{"formula": "CmCoAl", "sg": "Imma, no. 74", "xc": "DFT-r2SCAN", "B_0 [GPa]": 83}
{"formula": "BiSnCl₅", "sg": "P2₁/c, no. 14", "xc": "r2SCAN+rVV10", "V/N [Å^3/atom]": 26.3}
{"formula": "Co₇Ni(110)", "sg": "Fm3̄m, no. 225", "xc": "DFT-r2SCAN", "γ_surf [J m-2]": 2.66}
{"formula": "GeReS₃", "sg": "P1, no. 1", "xc": "vdW-DF-cx", "net magnetization [Bohr magnetons per atom]": 0.00}